Simulation summary

According to r²SCAN, Sc_Nb (site 3 of 3) in AuNb7 (space group P4/mmm) (1 of 28 replaced) has a DOS near E_F (about ±0.4 eV) of 0.857 states/eV per atom.
According to r²SCAN, As_S in Ag2CuS4Sn (space group I-4) (dopant: As, 25%) has a DOS near E_F (about ±0.4 eV) of 0.513 states/eV per atom.
At the BEEF-vdW level, MoWSe6 (space group Amm2) shows a DOS near E_F (about ±0.4 eV) of 0.559 states/eV per atom and a mixing enthalpy with respect to Cmcm MoSe3 and Cmcm WSe3 of 1.686 meV/atom.
According to HSE06, NbTa4Ti2 (space group P-1) has a DOS near E_F (about ±0.4 eV) of 1.024 states/eV per atom.
At the r²SCAN level, Mn substituting for Ir in IrNi2Zn4 (space group I4/mmm) (1 in 4) shows a DOS near E_F (about ±0.4 eV) of 0.387 states/eV per atom, a spin polarisation in the vicinity of the Fermi level of -12.13 %, a total spin moment m_s of the cell of 3.584 Bohr magnetons and a max. atomic spin moment m_s of 3.474 Bohr magnetons.
At the SCAN level, In_Co in Co2Si2Zr (space group I4/mmm) (dopant: In, 25%) shows a DOS near E_F (about ±0.4 eV) of 0.478 states/eV per atom.
According to r2SCAN+SOC, Au (space group I4/mmm) has a DOS near E_F (about ±0.4 eV) of 0.280 states/eV per atom.
At the r²SCAN level, Co_Ni in Al4NiRh2Ru (space group Amm2) (1 of 4 replaced) shows a DOS near E_F (about ±0.4 eV) of 0.253 states/eV per atom.
At the PBEsol level, Va_Co× in Al3CoIrNi (space group Amm2) (24-atom simulation cell) shows a DOS near E_F (about ±0.4 eV) of 0.393 states/eV per atom, a total spin moment m_s of the cell of 0.000 Bohr magnetons and a max. atomic spin moment m_s of 0.000 Bohr magnetons.
According to r²SCAN, W_Ga in D019 GaMn3 (space group P63/mmc) (1 of 6 replaced) (remark: not the ground state; doubtful) has a DOS near E_F (about ±0.4 eV) of 0.726 states/eV per atom, a spin polarisation in the vicinity of the Fermi level of -39.95 %, a total spin moment m_s of the cell of 62.2 Bohr magnetons and a max. atomic spin moment m_s of 3.687 Bohr magnetons.
According to HSE06, TiNbZnSn (space group Pmmm) has a DOS near E_F (about ±0.4 eV) of 0.374 states/eV per atom.
According to MS1, 1T-PtTe2 has a DOS near E_F (about ±0.4 eV) of 0.383 states/eV per atom.
At the v2-sregTM level, Va_Ba× (site 1 of 2) in Ba3CaO9Sn2 (space group P-3m1) (30-atom simulation cell) shows a DOS near E_F (about ±0.4 eV) of 0.948 states/eV per atom.
According to TASK, Va_Cu× in Ca3Cu2Sb4Zn2 (space group P-3m1) (44-atom simulation cell) has a DOS near E_F (about ±0.4 eV) of 0.090 states/eV per atom.
At the r²SCAN level, Bi substituting for Fe in L12 Fe3Pt (space group Pm-3m) (1 in 24) shows a DOS near E_F (about ±0.4 eV) of 0.675 states/eV per atom, a spin polarisation in the vicinity of the Fermi level of -66.33 %, a total spin moment m_s of the cell of 71.06 Bohr magnetons and a max. atomic spin moment m_s of 3.296 Bohr magnetons.
According to r²SCAN, Fe_Co (site 4 of 4) in Co8Nb2TaTi (space group P3m1) (1 of 24 replaced) (remark: doubtful) has a DOS near E_F (about ±0.4 eV) of 1.205 states/eV per atom, a spin polarisation in the vicinity of the Fermi level of -19.30 %, a total spin moment m_s of the cell of 36.57 Bohr magnetons and a max. atomic spin moment m_s of 2.623 Bohr magnetons.
According to PBEsol, Zn substituting for Sn in NiAs-type PtSn (space group P63/mmc) (1 in 24) has a DOS near E_F (about ±0.4 eV) of 0.347 states/eV per atom.
At the r²SCAN level, P_Te in Ag3GaTe4 (space group I-42m) (1 of 16 replaced) shows a DOS near E_F (about ±0.4 eV) of 0.579 states/eV per atom.
According to MN15-L, K substituting for Ba (site 1 of 2) in Ba3YHf2O9 (space group P-3m1) (16.7% K) has a DOS near E_F (about ±0.4 eV) of 0.652 states/eV per atom.
According to r²SCAN, Ag_Ga× in AgGaSc2 (space group P4/mmm) (32-atom simulation cell) has a DOS near E_F (about ±0.4 eV) of 0.713 states/eV per atom.
At the rev-vdW-DF2 level, Va_Se× (site 2 of 6) in NbSe3TeW (space group P3m1) (48-atom simulation cell) (remark: doubtful: the cells may differ in a second way, such as a distortion that only some of them made, so their differences needn't come from the stated change) shows a DOS near E_F (about ±0.4 eV) of 0.541 states/eV per atom.
At the OFR2 level, Sc2Ir3Ga (space group P-3m1) shows a DOS near E_F (about ±0.4 eV) of 0.233 states/eV per atom.
According to rev-vdW-DF2, Va_Cu× (next to 10 Au and 2 Cu) in Au5Cu3 (space group Cmmm) (32-atom simulation cell) has a DOS near E_F (about ±0.4 eV) of 0.298 states/eV per atom.
According to rMS-RPBEl, CdO (space group Fm-3m) has a DOS near E_F (about ±0.4 eV) of 0.296 states/eV per atom.
At the LDA level, S_N (site 2 of 2) in MgNSc3 (space group P1) (1 of 6 replaced) shows a DOS near E_F (about ±0.4 eV) of 0.977 states/eV per atom.
At the HSE06 level, O_i× in AuBa2Ca (space group R3m) (28-atom simulation cell) shows a DOS near E_F (about ±0.4 eV) of 0.875 states/eV per atom.
At the r2SCAN+rVV10 level, Se_Ta× (next to 6 Se) in Se3TaTeW (space group P3m1) (36-atom simulation cell) (remark: doubtful: the cells may differ in a second way, such as a distortion that only some of them made, so their differences needn't come from the stated change) shows a DOS near E_F (about ±0.4 eV) of 0.220 states/eV per atom.
According to HSE06, Ti_Mn in L12 MnPt3 (1 of 8 replaced) (remark: doubtful) has a DOS near E_F (about ±0.4 eV) of 0.492 states/eV per atom.
According to r²SCAN, CHf6N6V (space group I4/mmm) has a DOS near E_F (about ±0.4 eV) of 0.365 states/eV per atom.
At the HISS level, In_Sn (site 5 of 5) in Ge3Si4Sn5 (space group Pm) (1 of 10 replaced) shows a DOS near E_F (about ±0.4 eV) of 0.083 states/eV per atom.
At the HSE12 level, Ag_Pd in Ge2MgPdSr (space group I-4m2) (1 of 5 replaced) shows a DOS near E_F (about ±0.4 eV) of 0.220 states/eV per atom.
According to HSE12s, Cs_Ba in Ba2Ge4IrPt3 (space group P-4m2) (1 of 8 replaced) (remark: doubtful: the cells may differ in a second way, such as a distortion that only some of them made, so their differences needn't come from the stated change) has a DOS near E_F (about ±0.4 eV) of 0.422 states/eV per atom.